Simulation summary

DFT-PBEsol gives MgZn2SeTe2 (Imm2) (+6.75% shear strain between [100] and [010]) a lowest optical phonon at the zone centre (negative if imaginary) of 53.31 cm⁻¹, a mean electronic relative permittivity of 7.357 and a long-wavelength refractive index (mean over directions) of 2.712.

DFT-r2SCAN gives Na2Rh (Fm-3m) (at 3 GPa) a lowest optical phonon at the zone centre (negative if imaginary) of 177.4 cm⁻¹.

DFT-PBEsol gives alpha-gallium mononitride (under biaxial strain of -1% in the (10-10) plane) a lowest optical phonon at the zone centre (negative if imaginary) of 134.6 cm⁻¹, a mean electronic relative permittivity of 5.782 and a long-wavelength refractive index (mean over directions) of 2.405. As measured, unstrained GaN (P63mc) has an electronic permittivity of 5.35. As measured, unstrained GaN (hexagonal, P63mc) has a refractive index of 2.4.

MACE-MPA-0 (machine-learned potential) predicts that tetragonal Pd5SbGe (P4/mmm) has a lowest optical phonon at the zone centre (negative if imaginary) of 70.06 cm⁻¹.

DFT-HSE06 predicts that tetragonal CaLiPb (I4/mmm) has a lowest optical phonon at the zone centre (negative if imaginary) of 38.48 cm⁻¹.

DFT-PBEsol gives monoclinic CdMgZnSSe2 (Cc) (uniaxial strain ∥ [010]: +0.75%) a lowest optical phonon at the zone centre (negative if imaginary) of 45.83 cm⁻¹, a mean electronic relative permittivity of 6.067 and a long-wavelength refractive index (mean over directions) of 2.463.

HSEsol predicts that trigonal La3As2P (P-3m1) has a lowest optical phonon at the zone centre (negative if imaginary) of 83.99 cm⁻¹.

DFT-r2SCAN predicts that tetragonal Mg2NaAlTe4 (I-42m) has a lowest optical phonon at the zone centre (negative if imaginary) of 46.68 cm⁻¹, a mean electronic relative permittivity of 5.014, a long-wavelength refractive index (mean over directions) of 2.239 and a birefringence (extraordinary less ordinary index) of 0.023.

rVV10 gives trigonal HfSn3S3Se5 (P3m1) (uniaxial strain ∥ [11-20]: +1%) a lowest optical phonon at the zone centre (negative if imaginary) of 14.55 cm⁻¹.

DFT-r2SCAN gives rhombohedral indium gallium zinc oxide (R3m) (uniaxial strain ∥ [0001]: -2%) a lowest optical phonon at the zone centre (negative if imaginary) of 90.99 cm⁻¹, a mean lattice thermal conductivity at 300 K of 21.23 W/(m K), a lattice thermal conductivity across the c axis at 300 K of 23.25 W/(m K) and a mean lattice thermal conductivity at 300 K with a single isotope of each element of 21.66 W/(m K).

DFT-r2SCAN predicts that trigonal MgLaNi2As2 (P-3m1) has a lowest optical phonon at the zone centre (negative if imaginary) of 99.22 cm⁻¹.

DFT-PBEsol predicts that V5Au (Cmmm) has a lowest optical phonon at the zone centre (negative if imaginary) of 115.9 cm⁻¹.